1. pristine Cu(111), reaction [C6H13S]* + HfCl4 → Cl* + [C6H13S]HfCl3 at a full inhibitor layer of hexanethiol (bound by HexSH → C6H13S* + ½ H2; 6.1 per nm²), less one molecule per cell,, 1.48 nm² cell: r2SCAN+rVV10 (remark: not checked against measurements) reaction energy from the separated reactants to the separated products 1.15 eV
2. dissociation of SiIOCH(CH2N(CH3)2)(CH3)* into SiOCH(CH2N(CH3)2)(CH3)* and I* on Si-terminated NiSi2(111): optB88-vdW//rev-vdW-DF2 (remark: not checked against measurements) surface reaction energy ΔE, each adsorbate in its own cell -0.14 eV